First-principles data

PdAuCoSn2 [P3m1, trigonal] by RPA@r2SCAN => formation energy -0.16 eV/atom
ZnIr2S4 [Fd-3m, cubic], keeping the ZnIr2Se4 lattice by LAK => theoretical direct band gap 1.339 eV
CdZn3Hg2S5Se [Cm, monoclinic], biaxial ε∥ = +1.2%, (001) plane by hybrid DFT (HSE06) => unit-cell edge length a 17.93 Å, lattice constant b 4.059 Å, unit-cell parameter c 7.976 Å, ρ_calc 5.580 g/cm^3, average distance from each atom to its closest neighbor 2.443 Å, d_min(Hg–first shell) 2.533 Å
BaSrIrGa [R3m, rhombohedral] by hybrid DFT (HSE06) => volume per atom 35.1 Å3/atom